Calculated properties

Formula	System	Method	Result
wurtzite AlN	O–Zr defect pair (O_N–Zr_Al), charge +1, spin 1/2, about Cs symmetry	PBEsol on HSE06 geometries	spin population summed over all Al atoms 0.18 electrons; spin population summed over all N atoms 0.18 electrons; spin population summed over all O atoms 0.07 electrons; spin population summed over all Zr atoms 0.58 electrons
theta-Al₂O₃	vacancy–H defect pair (Vac_Al–Hᵢ), charge 0, spin 1, on the Al site with 4 O at a mean 1.77 Å, about C1 symmetry	PBEsol on HSE06 geometries	spin population summed over all Al atoms -0.02 electrons; spin population summed over all H atoms 0.00 electrons; spin population summed over all O atoms 2.02 electrons